MgSnS2O8 (C2/m) by r²SCAN with spin–orbit coupling → valence spin splitting 0.00 meV, valence spin splitting coefficient α 0.00 eV Å, conduction spin splitting 0.00 meV, conduction spin splitting coefficient α 0.00 eV Å